Computed values

At the PBE0-D3(BJ) on r2SCAN+rVV10 geometries level, the reaction Nb-O + NH3 → Nb-NH2 + H-O of one molecule with one Nb-O bond in Nb2O5 in non-crystalline form (one bond selected for low ETS, r = 3.39 Å, CN(attacked Nb) = 5 O, CN(leaving O) = 2 Nb, θ(Nb–O–Nb) = 113° and 134° relative to the bond) (remark: a learned potential made the glass) shows a calculated band gap Eg at Γ of the pristine host (no molecule present) of 5.04 eV and a calculated HOMO–LUMO gap of the reactant-complex cell at Γ of 4.94 eV.